DFT results

Crystal & Space group & Method & States at the Fermi level [per eV per atom] \\
\hline
Ni2 Rh1 Sc3 Sn3 & P$\bar{6}$2m, hexagonal & DFT-r2SCAN & 0.36 \\
La4SeS3 & Cmmm & r2SCAN+rVV10 & 0.54 \\